GGA-PBEsol run on ScAg2InO4 (P-3m1) (remark: doubtful) finished: lattice contribution to the thermal conductivity normal to the c axis at 300 K = 14.06 W/mK
GGA-PBEsol run on tetragonal Zn2SeS (P-4m2), superlattice, 3/3 stacking finished: lattice contribution to the thermal conductivity normal to the c axis at 300 K = 15.42 W/mK, c-axis lattice thermal conductivity at 300 K = 11.99 W/mK, direction-averaged lattice contribution to the thermal conductivity at 300 K with every element isotopically pure = 14.88 W/mK